Calculated properties

At the VASP (PBEsol, Makov-Payne) level, threefold-coordinated oxygen vacancy adjacent to Sn in HfO₂ at Δμ(O) = −3 eV (remark: Fermi level 2 eV below the conduction edge) shows a ΔE_form of 1.77 eV.